First-principles data

With mTASK, we obtain for MgHgS2 in I-42d a mean electron mass of 0.35 electron masses.

With r²SCAN, we obtain for La4Au2Zn3Ag3 in Fmm2 a volume of 23.8 Å³ per atom.

With GFN1-xTB (tight binding), we obtain for CuPt-ordered Ga2PAs in R3m a volume of 23.2 Å³ per atom.

Calculations on Ti6CN5 in R32 with PET-OMat-S (machine-learned potential) yield a volume of 10.0 Å³ per atom.

Calculations on ScTaO4 (scandium tantalate) in Cmc21 with HSE06 yield an energy of formation of -3.21 eV per atom.

With HSE06, we obtain for CsZnInBr5Cl in P1 an energy of formation of -1.29 eV per atom.

With HISS+SOC, we obtain for wurtzite-kesterite silver zinc tin sulfide ((001)-plane biaxial strain: +1.5%) a calculated smallest direct gap of 2.408 eV, an energy relative to the unstrained cell of 2.885 meV/atom and a mean in-plane stress, positive in tension of 1.338 GPa.

Calculations on ZrTeS4 in P2/m with SOGGA11-X yield a calculated smallest direct gap of 3.069 eV.